Computed values

According to r²SCAN, NdCuSn [P63mc] has an elastic stiffness C11 of 151 GPa, an elastic stiffness C12 of 53.5 GPa, an elastic stiffness C13 of 54.5 GPa, an elastic stiffness C33 of 86.6 GPa and an elastic stiffness C44 of 62.6 GPa. At the HSE level, Os2Sm3O10 [P-1, triclinic] (remark: 4f moments left out) shows a size of the largest magnetic moment inside any osmium atomic sphere of 0.66 μ_B and a size of the largest magnetic moment inside any oxygen atomic sphere of 0.10 μ_B. At the r²SCAN level, InNi2Ge [P21/m, monoclinic] shows an incompressibility of 124 GPa. At the r²SCAN level, YLi2NaCl6 [R3, rhombohedral] shows an E_form of -2.3 eV atom⁻¹.